Simulation summary

Calculations on Ba on Hf's site next to W on Hf's site in monoclinic HfO2 (P21/c) with PBE0 yield a binding energy of the complex (positive if bound) for Ba_Hf^{-} + W_Hf^{2+} ⇌ (Ba_Hf-W_Hf)^{+} of 0.94 eV, a binding energy of the complex (positive if bound) for Ba_Hf^{2-} + W_Hf^{2+} ⇌ (Ba_Hf-W_Hf)^{0} of 1.43 eV, a binding energy of the complex (positive if bound) for Ba_Hf^{2-} + W_Hf^{+} ⇌ (Ba_Hf-W_Hf)^{-} of 0.80 eV and a binding energy of the complex (positive if bound) for Ba_Hf^{2-} + W_Hf^{0} ⇌ (Ba_Hf-W_Hf)^{2-} of 0.22 eV.
With HSE06, we obtain for the v_Ge-Sn_Ge associate in germanium a binding energy of the complex (positive if bound) for EF at the VBM of 0.76 eV, a binding energy of the complex (positive if bound) for EF at midgap of 0.92 eV, a binding energy of the complex (positive if bound) for EF at the CBM of 0.72 eV and a binding energy of the complex (positive if bound) for neutral defects of 0.76 eV.
Calculations on the H_i-N_O associate in cubic yttrium sesquioxide with PBE0 (remark: the host may rearrange around N_O–H_i(+5); N_O–H_i(+5) may not be converged) yield a binding energy of the complex (positive if bound) for N_O^{4+} + H_i^{+} ⇌ (N_O-H_i)^{5+} of -1.10 eV.
Calculations on Sc on Si's site next to Si on C's site in 4H-SiC (P63mc) with HSE06 yield a binding energy of the complex (positive if bound) for EF at midgap of -0.26 eV, a binding energy of the complex (positive if bound) for EF at the CBM of -0.26 eV and a binding energy of the complex (positive if bound) for neutral defects of 0.69 eV.
With HSE06, we obtain for the Zn_Ga-Te_As associate in gallium monoarsenide a binding energy of the complex (positive if bound) for EF at the VBM of 0.47 eV, a binding energy of the complex (positive if bound) for EF at midgap of 0.47 eV, a binding energy of the complex (positive if bound) for EF at the CBM of 0.47 eV and a binding energy of the complex (positive if bound) for neutral defects of 1.82 eV.
With HSE06, we obtain for the Si_Hf-La_Hf associate in hafnium zirconate (Pc, no. 7) (an ordered alloy) (remark: the host may rearrange around La_Hf–Si_Hf(+1)) a binding energy of the complex (positive if bound) for La_Hf^{0} + Si_Hf^{+} ⇌ (La_Hf-Si_Hf)^{+} of 0.56 eV.
With PBE0, we obtain for the v_Zr-Ge_Zr associate in monoclinic zirconium(IV) oxide (remark: Ge_Zr–v_Zr(-4) may not be converged; v_Zr can rearrange into a lower defect) a binding energy of the complex (positive if bound) for Ge_Zr^{0} + v_Zr^{4-} ⇌ (Ge_Zr-v_Zr)^{4-} of 0.58 eV.
With r2SCAN, we obtain for the F_i-Sn_Ge associate in zinc-blende SiGe (an ordered alloy) (remark: Sn_Ge(0) can rearrange into a lower defect; F_i(+1) can rearrange into a lower defect; F_i can rearrange into a lower defect) a binding energy of the complex (positive if bound) for Sn_Ge^{0} + F_i^{+} ⇌ (Sn_Ge-F_i)^{+} of 0.10 eV.